Q: What does r2SCAN give for cubic LiLuNiPb intermetallic [F-43m]?
A: The density is 10.78 g/cm³, the mean distance to the nearest neighbour is 2.819 Å, the lattice constant a is 6.511 Å and the mean distance from the Pb site to its 8 nearest neighbours is 2.819 Å.

Task: estimate the r2SCAN result for Cu2Co2Al7 [C2/m].
Answer: density 4.939 g/cm³, mean distance to the nearest neighbour 2.394 Å, lattice constant a 5.989 Å, lattice constant b 7.555 Å, lattice constant c 6.603 Å and β of the conventional cell 102.5 °